With HSE, we obtain for a (110) film of MoCr (about 10 Å thick) a work function φ of 4.7 eV.

With GGA-PBEsol, we obtain for tetragonal TiRuPtAl (space group P4mm) a calculated band gap E_g of 0.0 eV.

With vdW-DF3-opt2, we obtain for the (101̄0) surface plane of hexagonal pentacopper silicide (space group P6̄2m) (15.2-Å-thick slab) a work function φ of 4.8 eV.

With r²SCAN, we obtain for a neutral indium monovacancy (site 2 of 4) in monoclinic In₂GaAlP₄ (space group Pm) (32-site supercell) an average outward displacement of the defect's nearest neighbors of -0.081 Å and a maximum change in position of a host atom of 0.332 Å.

With PET-OMat-S (machine-learned potential), we obtain for Gd substituting for In (4-fold site) in InTe (space group I4/mcm) (1 in 16) a ΔE_sub of -1.7 eV.

With GGA-PBEsol, we obtain for substitutional gold on the platinum site (site 1 of 2) in cubic Ti₆Pt₇Al₁₆ (space group Fm3̄m) (1/7 substitution) a DOS within ~0.4 eV of E_F of 0.353 states/eV per atom.

With GGA-PBEsol, we obtain for the (112̄0) surface plane of rhombohedral CdSnAsSb (space group R3m) (6.7-Å-thick slab) a DOS within ~0.2 eV of E_F of 0.363 states/eV per atom.

Calculations on the (101) surface of Ta4FeZn (space group P4/mcc) (5.8 Å film) with r²SCAN yield a DOS within ~0.2 eV of E_F of 1.012 states/eV per atom.